tetragonal GaAl2BN4 (I-42m), biaxially strained by -3% in the (001) plane by DFT (PBEsol) → static relative permittivity 9
CsHF (C2/m), -1.5% uniaxial strain along [100] by r2SCAN meta-GGA → static relative permittivity 5
zinc-blende BP (F-43m), -1% uniaxial strain along [110] by r2SCAN meta-GGA → static relative permittivity 9 [experimental value: unstrained BP (zincblende, F-43m): static permittivity 11 (300 K)]
tetragonal ordered Ga0.8Al0.2As (I-4) by r2SCAN meta-GGA (remark: doubtful) → static relative permittivity 13
orthorhombic Al2PSbO8 (Cmmm) by DFT (PBEsol) → static relative permittivity 12
monoclinic MgLi2SnSSe3 (Cm) by DFT (PBEsol) → static relative permittivity 8
tetragonal MgSc2SiN4 (I-42m) by r²SCAN+D3(BJ)-ATM → static relative permittivity 11
monoclinic K2CaCl4 (C2/m), (010)-plane biaxial strain: +2%, cell clamped out of plane by DFT (PBEsol) → static relative permittivity 7
CdSiF6 (Fm-3m), at 16 GPa by r2SCAN meta-GGA → static relative permittivity 4
tetragonal Na2CdGeSe4 (I-42m) by r2SCAN meta-GGA → static relative permittivity 16
alpha-Li2O, [001], [110] shear strain component = +6.75% by DFT-LDA → static relative permittivity 7 [experimental value: unstrained Li2O (Fm-3m): static permittivity 8.8 (polycrystal, 298 K)]
orthorhombic Li4CuNBrCl (Imm2), biaxially strained by +1% in the (010) plane by DFT (PBEsol) (remark: doubtful) → static relative permittivity 9
MgBeGe2P4 (I-4), on the lattice of MgBeSi2P4 by r2SCAN meta-GGA → static relative permittivity 11
tetragonal HfZr2SiO8 (I-42m) by DFT (PBEsol) → static relative permittivity 21
orthorhombic NbVO5 (Pmn21), biaxially strained by +0.8% in the (001) plane by r2SCAN meta-GGA → static relative permittivity 70
monoclinic ordered Mg0.5Cd0.25Zn0.25Te (Cm) by r2SCAN meta-GGA → static relative permittivity 9
monoclinic RbTlS5 (Cm) by r2SCAN meta-GGA → static relative permittivity 9
monoclinic KBO2 (C2/m) by DFT (PBEsol) → static relative permittivity 8
orthorhombic KNbO3, biaxially strained by -0.8% in the (010) plane by DFT (PBEsol) → static relative permittivity 85 [experimental value: unstrained KNbO3 (Amm2): static permittivity 1000 (single crystal, component paired with r42)]
trigonal K3H2F (P-3m1) by r2SCAN meta-GGA → static relative permittivity 6
trigonal CaAg2Te2 (P-3m1) by DFT (PBEsol) (remark: doubtful) → static relative permittivity 15
cubic Cd4In6O12Te (I-43m) by DFT (PBEsol) (remark: doubtful) → static relative permittivity 11
BaSrW2O8 (I-4m2) by r2SCAN meta-GGA → static relative permittivity 7
Mg2SO (Cmmm), +3.6% shear strain between [010] and [100] by r²SCAN+D3(BJ)-ATM → static relative permittivity 6
tetragonal Cs2PtF4Cl2 (I4/mmm), ε = +2% along [001], all other strain components zero by r2SCAN meta-GGA → static relative permittivity 6
cubic ordered CaSi0.5Ge0.5O3 (Fm-3m) by DFT (PBEsol) → static relative permittivity 30
tetragonal NaLi2VO4 (I-42m) by r2SCAN meta-GGA → static relative permittivity 7
monoclinic Cs2Cd2SSe2 (C2/m), fixed Rb2Cd2SSe2 cell by r2SCAN meta-GGA → static relative permittivity 10
cubic Li6PO5Br (F-43m), fixed Li6PO5Cl cell by r2SCAN meta-GGA → static relative permittivity 9
cubic LiCuTe (F-43m) by SG4 (remark: doubtful) → static relative permittivity 13
CsK2Na2H5 (C2/m) by DFT (PBEsol) → static relative permittivity 11
monoclinic ordered SrSe0.4S0.4Te0.2 (Cm) by DFT (PBEsol) → static relative permittivity 13